DFT results

formula, space group, theory, result
ScTi2B6, P6/mmm, r²SCAN, real part ε1 of the complex permittivity for 633 nm light 8.0; imaginary part of the dielectric function at 633 nm 20
CuSbSe2, Pm, r²SCAN+rVV10, Cu 3d orbital occupancy per atom 9.8; barycentre of the filled part of the Cu 3d band referenced to the Fermi energy -1.89 eV; Sb 5s orbital occupancy per atom 1.8; barycentre of the filled part of the Sb 5s band referenced to the Fermi energy -9.13 eV; Sb 5p orbital occupancy per atom 2.6; Se 4p orbital occupancy per atom 4.6